Calculated properties

LAK on r2SCAN geometries run on R3m InGaZnO4 with 11.1% of the Zn atoms replaced by Nb (1.4×10²¹ cm⁻³), host crystal with unmixed Ga and Zn layers at its undoped r2SCAN lattice constants, regularly spaced neutral dopants, without spin-orbit effects (remark: the same calculation in HSE06 missed its lab check) finished: optical effective mass along c (undoped host with as many electrons in rigid bands) = 0.518 m_e, optical effective mass perpendicular to c (undoped host with as many electrons in rigid bands) = 0.444 m_e
HSE06 on r2SCAN geometries run on 1.3×10²¹ cm⁻³ Sb-doped SiC (polytype 4H, P63mc, C-site dopant fraction 2.78%), dopants: neutral and periodic, site: hexagonal, neighbors: 4 Si, lattice: undoped r2SCAN, site symmetry: 3m, SOC: off (remark: this method missed its lab check; another form is close in energy, and other methods may prefer it) finished: optical effective mass along c (undoped host with as many electrons in rigid bands) = 0.695 m_e, optical effective mass perpendicular to c (undoped host with as many electrons in rigid bands) = 0.365 m_e
HSE06 on r2SCAN+rVV10 geometries run on 2H-WSe2 (P63/mmc) containing 2.0×10²¹ cm⁻³ substitutional Nb_W defects (12.5% of W sites), layered bulk, periodic dopants (q = 0), undoped r2SCAN+rVV10 cell, w/o SOC (remark: this method missed its lab check) finished: optical effective mass along c (undoped host with as many holes in rigid bands) = 1.50 m_e, optical effective mass perpendicular to c (undoped host with as many holes in rigid bands) = 0.687 m_e
TASK on r2SCAN geometries run on R3m InGaZnO4 with 25% of the Zn atoms replaced by Hf (3.1×10²¹ cm⁻³), host crystal with unmixed Ga and Zn layers at its undoped r2SCAN lattice constants, regularly spaced neutral dopants, without spin-orbit effects (remark: the same calculation in HSE06 missed its lab check) finished: optical effective mass along c (undoped host with as many electrons in rigid bands) = 1.10 m_e, optical effective mass perpendicular to c (undoped host with as many electrons in rigid bands) = 0.684 m_e
LAK on r2SCAN geometries run on Si3Ge (P-4m2) doped with arsenic to 7.5×10²⁰ cm⁻³ (6.25% of the germanium sites), ordered alloy, periodic dopants in charge state q = 0, undoped lattice parameters from r2SCAN, w/o SOC (remark: the same calculation in HSE06 missed its lab check) finished: optical effective mass along c (undoped host with as many electrons in rigid bands) = 0.439 m_e, optical effective mass perpendicular to c (undoped host with as many electrons in rigid bands) = 0.465 m_e
LAK on r2SCAN geometries run on R3m InGaZnO4 with 11.1% of the In atoms replaced by Nb (1.4×10²¹ cm⁻³), Ga/Zn layer-ordered crystal, periodic neutral dopants on Cs sites, pristine r2SCAN cell, no SOC (remark: the same calculation in HSE06 missed its lab check; another form is close in energy, and other methods may prefer it) finished: optical effective mass along c (undoped host with as many electrons in rigid bands) = 0.518 m_e, optical effective mass perpendicular to c (undoped host with as many electrons in rigid bands) = 0.444 m_e
HSE06 on r2SCAN geometries run on R3m InGaZnO4 with 11.1% of the Ga atoms replaced by Si (1.4×10²¹ cm⁻³), host crystal with unmixed Ga and Zn layers at its undoped r2SCAN lattice constants, regularly spaced neutral dopants, without spin-orbit effects (remark: this method missed its lab check) finished: optical effective mass along c (undoped host with as many electrons in rigid bands) = 0.534 m_e, optical effective mass perpendicular to c (undoped host with as many electrons in rigid bands) = 0.424 m_e
HSE06 on r2SCAN geometries run on GaN in the P63mc structure containing 9.2×10²⁰ beryllium impurities per cubic centimeter on 2.08% of the gallium lattice positions, periodic dopants in the neutral charge state, lattice vectors of the r2SCAN-relaxed undoped host, spin-orbit effects omitted (remark: this method missed its lab check) finished: optical effective mass along c (undoped host with as many holes in rigid bands) = 1.37 m_e, optical effective mass perpendicular to c (undoped host with as many holes in rigid bands) = 1.38 m_e
HSE06 on r2SCAN geometries run on Br-doped SnO2 (P42/mnm, 2.08% of O sites substituted, 1.1×10²¹ cm⁻³), periodic array of neutral dopants, at the undoped r2SCAN lattice, site symmetry m, no spin-orbit coupling (remark: this method missed its lab check; another form is close in energy, and other methods may prefer it) finished: optical effective mass along c (undoped host with as many electrons in rigid bands) = 0.338 m_e, optical effective mass perpendicular to c (undoped host with as many electrons in rigid bands) = 0.416 m_e
HSE06 on r2SCAN+rVV10 geometries run on 2H-WS2 (P63/mmc) containing 2.3×10²¹ cm⁻³ substitutional Nb_W defects (12.5% of W sites), layered bulk, periodic dopants (q = 0), undoped r2SCAN+rVV10 cell, w/o SOC (remark: this method missed its lab check) finished: optical effective mass along c (undoped host with as many holes in rigid bands) = 1.11 m_e, optical effective mass perpendicular to c (undoped host with as many holes in rigid bands) = 0.677 m_e
DFT (r2SCAN) run on GaN (P63mc) with Mg on 2.78% of the Ga sites (1.2×10²¹ cm⁻³), periodic array of neutral dopants, at the undoped r2SCAN lattice, no spin-orbit coupling (remark: the same calculation in HSE06 missed its lab check) finished: optical effective mass along c (undoped host with as many holes in rigid bands) = 1.46 m_e, optical effective mass perpendicular to c (undoped host with as many holes in rigid bands) = 1.44 m_e
LAK on r2SCAN geometries run on InGaZnO4 (R3m) with Sn on 25% of the In sites (3.1×10²¹ cm⁻³), crystal with Ga and Zn in separate layers, periodic array of neutral dopants, at the undoped r2SCAN lattice, no spin-orbit coupling (remark: the same calculation in HSE06 missed its lab check) finished: optical effective mass along c (undoped host with as many electrons in rigid bands) = 0.960 m_e, optical effective mass perpendicular to c (undoped host with as many electrons in rigid bands) = 0.555 m_e
HSE06 on r2SCAN geometries run on 1.0×10²¹ cm⁻³ Sb-doped SiC (polytype 4H, P63mc, C-site dopant fraction 2.08%), dopants: neutral and periodic, site: hexagonal, neighbors: 4 Si, lattice: undoped r2SCAN, site symmetry: 3m, SOC: off (remark: this method missed its lab check; another form is close in energy, and other methods may prefer it) finished: optical effective mass along c (undoped host with as many electrons in rigid bands) = 0.616 m_e, optical effective mass perpendicular to c (undoped host with as many electrons in rigid bands) = 0.364 m_e
DFT (r2SCAN) run on heavily indium-doped ZnO (P63mc, 6.25% of the zinc replaced, 2.6×10²¹ dopant atoms/cm³), periodic dopants in the neutral charge state, lattice vectors of the r2SCAN-relaxed undoped host, spin-orbit effects omitted (remark: the same calculation in HSE06 missed its lab check) finished: optical effective mass along c (undoped host with as many electrons in rigid bands) = 0.570 m_e, optical effective mass perpendicular to c (undoped host with as many electrons in rigid bands) = 0.592 m_e
TASK on r2SCAN geometries run on ZnO (P63mc) with B on 2.78% of the Zn sites (1.2×10²¹ cm⁻³), periodic array of neutral dopants, at the undoped r2SCAN lattice, no spin-orbit coupling (remark: the same calculation in HSE06 missed its lab check) finished: optical effective mass along c (undoped host with as many electrons in rigid bands) = 0.447 m_e, optical effective mass perpendicular to c (undoped host with as many electrons in rigid bands) = 0.467 m_e
LAK on r2SCAN geometries run on Si3Ge (P-4m2) with Al on 6.25% of the Ge sites (7.5×10²⁰ cm⁻³), ordered alloy, periodic array of neutral dopants, at the undoped r2SCAN lattice, no spin-orbit coupling (remark: the same calculation in HSE06 missed its lab check) finished: optical effective mass along c (undoped host with as many holes in rigid bands) = 0.359 m_e, optical effective mass perpendicular to c (undoped host with as many holes in rigid bands) = 0.358 m_e